Within RPBE on r²SCAN geometries, substitutional Nb on the Ru site in amorphous Ru80P20 (mean value over the sites sampled) (remark: not checked against measurements; a learned potential made the glass) is found to have a substitutional defect formation energy (bulk Nb and bulk Ru reservoirs) of -1.14 eV.
the aqueous cleavage of the Mo-O bond of MoO2(OH)-OMoO2OH (a cluster model of MoO3) by F⁻ (no further explicit waters, etchant at 1 mol/L, a path on which the metal first binds the new group) was studied in r²SCAN-D4/SMD//B3LYP-D4 (remark: this method missed its lab check; the vibrations don't confirm a saddle; includes the metal's uptake of water; the metal may hold too few waters; with so few waters the separated reactants lie too high, so the etchant seems too reactive; forms with a further bridge, which can be much lower, were left out), where its Gibbs free energy change ΔG on going from the separated reactants to the second TS (Mo–O scission) at 25 °C equals -97.1 kJ mol⁻¹.
Within rev-vdW-DF2, a 4-atom Mg cluster on a single sheet of h-BN (without surface reaction) (remark: the same calculation in r2SCAN+rVV10 missed its lab check; a larger cell may hold a lower, longer shape) is found to have a heaped or upright minus flat-lying energy difference of -0.37 eV.
Within r²SCAN ΔSCF on r²SCAN+rVV10 geometries, a Si atom (in C10H28GeO2SbSi2; bonded to 3 C and Sb; one of 2 alike) of the adsorbed product of the step O-Ge(OEt)3* + Sb(SiMe3)3 → O-Ge(OEt)2(Sb(SiMe3)2)* + SiMe3(OEt) (earlier: Ge(OEt)4 binds at O-H and loses OEt as EtOH) on hydroxylated α-cristobalite SiO2(101) (single silanols, 4.9 OH/nm²) (surface coverage 0.61 nm⁻²) (remark: not checked against measurements; the product may have lower forms) is found to have an initial-state part of the Si 2p3/2 shift (relative to Si bonded to 3 C and Sb in gaseous Sb(SiMe3)3) of 1.02 eV.
near-interfacial O_i defect in an a-Al2O3/a-In3GaZn2O8 stack (depth 6.2 Å in a-In3GaZn2O8 from interface 2, q = +2: 1 In and 2 O neighbours, q = -2: 2 In and 1 Zn neighbours) was studied in DFT-HSE06 (remark: one site in one model; the defect moves or rebonds away from this site; its depth differs with its charge), where its net spin magnetic moment in charge state -1 equals 1 μB, its closest-neighbor bond length of the O atom, to Zn, charge state -1 equals 2.020 Å, its intrinsic atomic orbital charge, O atom, q = -1 equals -0.95 e and its highest Hirshfeld atomic spin density, on O, q = -1 equals 0.81 μB.
Within optB88-vdW//rev-vdW-DF2, the reaction Si2Cl6* → SiCl2SiCl3* + Cl* on Si-terminated Mo3Si(110) precovered with 3.0 CO per nm² (in-plane cell area 1.35 nm²) (remark: the same calculation in rev-vdW-DF2 missed its lab check on clean surfaces' barriers; DFT didn't follow the whole path; it binds differently on the clean surface; the clean surface's value is doubtful) is found to have a TS energy shift, covered minus clean surface, gas-referenced of -0.02 eV.
Within PBE0-D3(BJ)//ωB97X-D3(BJ), the reactant complex of the gas-phase oxidative addition Mo(EtCp)2 + Si2H6 → Mo(EtCp)2(SiH3)2 (triplet state) (remark: not checked against measurements) is found to have a 298 K enthalpy referenced to the isolated reactants of -11.6 kJ mol⁻¹.
A surface O atom (bonded to Zr, and to Zr of the adsorbate; accepting an H bond from O; 0.4 Å above the adsorbate-free surface's top heavy atom) beside the adsorbed product of the step O-Zr(C5H5)(NMe2)2* → O-ZrH(C5H5)(NMe2)* + MeN=CH2 (earlier: ZrCp(NMe2)3 binds at O-H and loses NMe2 as HNMe2) on hydroxylated monoclinic ZrO2(-111) surface (4.5 bridging OH/nm²) (surface coverage 0.75 nm⁻²) was studied in HSE06 ΔSCF on r²SCAN+rVV10 geometries (remark: its lab check passed, but had no case like this; the product may have lower forms), where its O 1s core-level binding energy (CLBE, from the surface's pre-adsorption vacuum level, aligned to one measured peak) equals 534.22 eV and its O 1s binding energy shift relative to the substrate peak equals -0.42 eV.
gaseous SiCl3(OPh) (name: trichloro(phenoxy)silane) was studied in binary-encounter-Bethe (BEB) theory on G0W0 levels//ωB97X-D3(BJ) (remark: this method missed its lab check), where its peak value of the total electron ionisation cross-section Q_ion equals 27.2 Å².
A zirconium-for-hafnium substitution complexed with a titanium-for-hafnium substitution (ZrHf–TiHf) in HfO2 (hafnium oxide) (space group Pca21) (charge -1, spin 1/2, about C1 symmetry, nucleus: O with 2 Hf at 2.02 to 2.10 Å and 1 Ti at 2.10 Å, 2.1 Å from the atom with the most spin) was studied in PBEsol on HSE06 geometries (remark: the electron may be partly the host's own), where its ¹⁷O isotropic hyperfine coupling constant equals 3.32 MHz, its anisotropic ¹⁷O hyperfine coupling constant b (A∥ = a + 2b) equals -1.46 MHz, its ¹⁷O quadrupolar coupling constant C_Q equals 1.34 MHz and its Voronoi spin population of the atom equals 0.010 electrons.
Within r²SCAN+rVV10, the reaction Nb-O + H2 → Nb-H + H-O of one molecule with one Nb-O bond in amorphous phase of Nb2O5 (3-bond average, typical sites) (remark: this method missed its lab check on reaction energies; a learned potential made the glass; the search is unsure in glasses with a metal; reducing the cations instead may be far more favourable; at some sites the attacked bond doesn't fully break) is found to have a reaction energy relative to the gas-phase molecule and the pristine glass (negative = exothermic) of 1.09 eV.
Within LC-ωPBE-D3(BJ)/SMD//B3LYP-D4, hydrolysis of Si(NH2)3–NHBH2 (a cluster mimicking SiBN) at the Si–N bond promoted by H3PO4(aq) (microsolvated by 3 extra waters, 1 mol/L etchant, associative route) (remark: this method missed its lab check; the change with temperature is unreliable; probably overstates the barrier, as another protonated group would leave first; ωB97M-V's Si-N barriers are far below those from measured etch rates) is found to have a log10 k (Eyring, per bond, k in s⁻¹, 80 °C, 1 M etchant) of -1.6 and a log10 k (Eyring, per bond, k in s⁻¹, 160 °C, 1 M etchant) of 1.1.
A beryllium-for-silicon substitution (BeSi) in zircon-type HfSiO4 was studied in r²SCAN with HSE06 band edges + a polaron self-interaction correction (remark: the host's gap may be too narrow; the carriers probably lie mostly on the host's atoms), where its E(2-/-) - E_VBM equals 2.02 eV and its E_CBM - E(2-/-) equals 5.23 eV.
Within DFT-PBEsol, randomly placed W atoms on Hf sites in HfN (hafnium nitride) (space group Fm-3m) (defect-to-lattice-site ratio 12.0:100, corresponding to 24% of the hafnium positions) is found to have a typical nearest-neighbour W–W separation of 2.88 Å, a typical shortest W–Hf distance for each W atom of 2.93 Å, a typical shortest W–N distance for each W atom of 2.17 Å, a typical nearest-neighbour Hf–Hf separation of 3.09 Å, a typical shortest Hf–N distance for each Hf atom of 2.18 Å and a typical nearest-neighbour N–N separation of 3.04 Å.
Within LDA on r²SCAN+rVV10 geometries, a free-standing (-111) film of 6 cation layers cut from monoclinic (P21/c) ZrO2 (with 2 H2O taken up on each face, doped with 1 Si for Zr per 44 Å² cell, dopants in the outermost cation layer) (remark: not checked against measurements; includes a lasting rearrangement of the host; sensitive to the arrangement of H) is found to have an E_vac offset change vs. undoped film (dopant-side face − far face) of 0.69 eV.
Within TASK on r²SCAN geometries, 4H-SiC (P63mc) with Mg on 2.78% of the C sites (1.3×10²¹ cm⁻³) (periodic array of neutral dopants, site beside 4 Si (quasi-cubic), at the undoped r2SCAN lattice, site symmetry 1, no spin-orbit coupling) (remark: not checked against measurements; another form is close in energy, and other methods may prefer it) is found to have a hole–dopant scattering potential (rms matrix element × cell volume) for states 0.79 Å⁻¹ apart and 0.27 eV from the band edge of 94 eV Å³.